Computed values

Formula & Symmetry & System & Theory & Remark & net μ_spin per cell [μB] & Largest on-site spin moment [μB] \\
\hline
Hf3TiO8 & Fmm2 & tantalum-on-hafnium substitution (4-fold site), 1 in every 6 substituted & DFT (PBEsol) & - & 0.999 & 0.388 \\
zabuyelite (lithium carbonate) & - & neutral missing lithium atom, supercell of 36 atoms & RPBE & doubtful & 0.002 & 0.090 \\